Calculated properties

At the PET-OMat-S (machine-learned potential) level, a substitutional Bi impurity at the Te site (Bi_Te) (site 1 of 2) in CsLaTe2 [R3m, rhombohedral] (on 1 of 14 sublattice sites) shows a ΔE_sub of 2.60 eV.
At the HSE06 level, a substitutional Na impurity at the Ti site (Na_Ti) in B11 TiAg (on 1 of 16 sublattice sites) shows a ΔE_sub of 2.83 eV.
At the AM05 level, a substitutional Se impurity at the Cl site (Se_Cl) (site 2 of 4) in silver chloride [R3m, rhombohedral] (on 1 of 16 sublattice sites) (remark: doubtful: it includes the strain energy of another functional's geometry) shows a ΔE_sub of 1.47 eV.
At the r2SCAN level, a substitutional S impurity at the Sb site (S_Sb) in ordered In0.5Al0.5As0.75Sb0.25 [P3m1, trigonal] (on 1 of 4 sublattice sites) shows a ΔE_sub of -0.35 eV.
According to optB88-vdW, a substitutional Al impurity at the Si site (Al_Si) (site 1 of 3) in PtNi2Si3 [R3m, rhombohedral] (on 1 of 12 sublattice sites) (remark: doubtful: it includes the strain energy of another functional's geometry) has a ΔE_sub of -0.91 eV.
According to GAM, S substituting for O (site 1 of 5) in monoclinic InVO4 [C2/m] (1 in 32) (remark: doubtful: it includes the strain energy of another functional's geometry) has a ΔE_sub of 3.00 eV.
At the BEEF-vdW level, Ga substituting for Mg in Mg2La3Au3Sn [Amm2] (1 in 8) (remark: doubtful: it includes the strain energy of another functional's geometry) shows a ΔE_sub of -0.06 eV.
At the HSE06 level, a substitutional Ni impurity at the Pd site (Ni_Pd) (12-fold site) in YPd5Al [P4/mmm, tetragonal] (on 1 of 20 sublattice sites) shows a ΔE_sub of 1.34 eV.
According to vdW-DF3-opt2, a substitutional Nb impurity at the Cu site (Nb_Cu) in Ba2CuO3 [Immm, orthorhombic] (on 1 of 5 sublattice sites) (remark: doubtful: it includes the strain energy of another functional's geometry) has a ΔE_sub of -3.30 eV.
According to MACE-MPA-0 (machine-learned potential), Rh substituting for Ta in double perovskite Sr2AlTaO6 [Fm-3m] (1 in 4) has a ΔE_sub of 9.39 eV.
According to PET-OMat-S+D3(BJ) (machine-learned potential), Ga substituting for Be in Be3ZnTe4 [P-43m] (1 in 12) has a ΔE_sub of 0.80 eV.
According to r2SCAN+SOC, a substitutional Se impurity at the Ru site (Se_Ru) in modified-fluorite ruthenium dioxide (on 1 of 8 sublattice sites) (remark: doubtful: it includes the strain energy of another functional's geometry) has a ΔE_sub of 3.25 eV.
At the LDA level, B substituting for S in LaCu2Bi2S2O4 [C2/m] (1 in 8) (remark: doubtful: it includes the strain energy of another functional's geometry) shows a ΔE_sub of 2.65 eV.
At the BEEF-vdW level, a substitutional Ni impurity at the Ag site (Ni_Ag) (site 2 of 3) in Ag2Cu [P-3m1, trigonal] (on 1 of 24 sublattice sites) (remark: doubtful: it includes the strain energy of another functional's geometry) shows a ΔE_sub of 0.63 eV.
At the SevenNet-0 (machine-learned potential) level, Bi substituting for Sn (site 1 of 2) in PbSn3Te4 [Cmmm] (1 in 12) shows a ΔE_sub of 0.29 eV.
At the r2SCAN level, a substitutional In impurity at the Ga site (In_Ga) in CaZn3Ga [I4mm, tetragonal] (on 1 of 5 sublattice sites) shows a ΔE_sub of 0.35 eV.